First-principles data

Task: estimate the SevenNet-0 (machine-learned potential) result for the Sr-Zn-In compound Sr<sub>4</sub>ZnIn in No. 123 (-1.2% uniaxial strain along [001]).
Answer: E<sub>strain</sub> 0.396 meV/atom and tension-positive uniaxial stress -0.268 GPa

Task: estimate the PBEsol result for AlB2N2P in I-4m2 (-1.5% uniaxial strain along [110]).
Answer: E<sub>strain</sub> 1.894 meV/atom and tension-positive uniaxial stress -4.394 GPa

Q: What does r2SCAN give for AlBN2 in R3m (-1.5% uniaxial strain along [0001])?
A: The E<sub>strain</sub> is 4.176 meV/atom and the tension-positive uniaxial stress is -10.57 GPa.

Q: What does PET-OMat-S (machine-learned potential) give for the Zr-Co-Ni-Zn compound ZrCoNiZn in No. 216 (+0.5% uniaxial strain along [111])?
A: The E<sub>strain</sub> is 0.197 meV/atom and the tension-positive uniaxial stress is 0.872 GPa.